Calculated properties

An O atom (neighbours Zn at 1.85 Å (which has 4 O), Ga at 1.91 Å (5 O), In at 2.21 Å (6 O); 2.18 Å from the defect) at an O vacancy holding one H (charge +1; as H on metal; the missing O was bonded to 1 In, 1 Ga and 2 Zn; nearest metals Ga at 1.9 Å, Zn at 2.1 Å, Zn at 2.5 Å, In at 2.6 Å and Ga at 3.5 Å) in amorphous InGaZnO4 (cooled at 3 K/ps) was studied in r²SCAN (remark: not checked against measurements; a learned potential made the glass; without the cell's charged background, about 0.2 eV higher per unit of positive charge; with the core hole its sign may differ), where its initial-state ΔBE(O 1s) vs. the O mean in the defect-free film equals -0.46 eV and its initial-state O 1s core-level binding energy shift relative to the same atom in the defect-free structure equals 0.45 eV.